When tetragonal Cu$_{2}$PbSe$_{4}$Zn (I-4, #82) is calculated with PBEsol (remark: without LO-TO splitting), the highest-frequency Γ mode without LO–TO splitting is 207 1/cm.
When tetragonal Cu$_{2}$GeS$_{4}$ (I-42m, #121) is calculated with PBEsol (remark: without LO-TO splitting), the highest-frequency Γ mode without LO–TO splitting is 365 1/cm.
Measurements on C (diamond, Fd-3m) find a highest zone-centre phonon of 1332 cm⁻¹ (single crystal, T2g, Raman). When rhombohedral graphite (C) is calculated with rev-vdW-DF2 (remark: without LO-TO splitting), the highest-frequency Γ mode without LO–TO splitting is 1558 1/cm.
We ran GFN1-xTB (tight binding) on rhombohedral As$_{2}$B$_{5}$P$_{2}$Sb (R3m, #160) (remark: without LO-TO splitting) and found that its highest-frequency Γ mode without LO–TO splitting is 777 1/cm.
We ran PET-OMat-S (machine-learned potential) on hexagonal NbRuSi (P-6m2, #187) (remark: without LO-TO splitting) and found that its highest-frequency Γ mode without LO–TO splitting is 352 1/cm.
When rhombohedral GeSi$_{3}$Sn$_{6}$ (R3m, #160) (at 3 GPa) is calculated with r2SCAN (remark: without LO-TO splitting), the highest-frequency Γ mode without LO–TO splitting is 382 1/cm.
We ran PBEsol on cubic Br$_{3}$ClRb$_{4}$ (Pm-3m, #221) (remark: without LO-TO splitting) and found that its highest-frequency Γ mode without LO–TO splitting is 97 1/cm.
We ran PBEsol on trigonal AlAsGa$_{3}$N$_{3}$ (P3m1, #156) ([1-100]–[11-20] shear strain: +3.6%) (remark: without LO-TO splitting) and found that its highest-frequency Γ mode without LO–TO splitting is 621 1/cm.
When Cd2Sn2S3Se (R3m) is calculated with PBEsol (remark: without LO-TO splitting), the highest-frequency Γ mode without LO–TO splitting is 236 1/cm.
When tetragonal As$_{2}$KMg$_{4}$P (P4/mmm, #123) is calculated with PET-MAD-S 1.6+D3(BJ) (machine-learned potential) (remark: without LO-TO splitting), the highest-frequency Γ mode without LO–TO splitting is 329 1/cm.
We ran PET-MAD-S 1.6 (machine-learned potential) on tetragonal Mg$_{2}$SeTe (P4/mmm, #123) (remark: without LO-TO splitting) and found that its highest-frequency Γ mode without LO–TO splitting is 238 1/cm.
When orthorhombic GeHfO$_{8}$Sn$_{2}$ (Cmm2, #35) is calculated with r2SCAN (remark: without LO-TO splitting), the highest-frequency Γ mode without LO–TO splitting is 796 1/cm.
We ran PBEsol on tetragonal NbSnZn$_{6}$ (P4/mmm, #123) (remark: without LO-TO splitting) and found that its highest-frequency Γ mode without LO–TO splitting is 227 1/cm.
When CdZn6S7 (R3m) (+1.8% shear strain between [11-20] and [0001]) is calculated with PET-OMat-S (machine-learned potential) (remark: without LO-TO splitting), the highest-frequency Γ mode without LO–TO splitting is 331 1/cm.
When Sr2BeAs2 (Cmc21) (on the lattice of Sr2BeP2) is calculated with r2SCAN (remark: without LO-TO splitting), the highest-frequency Γ mode without LO–TO splitting is 550 1/cm.
We ran PBEsol on hexagonal Al$_{6}$CoSi$_{2}$ (P-62m, #189) (remark: without LO-TO splitting) and found that its highest-frequency Γ mode without LO–TO splitting is 383 1/cm.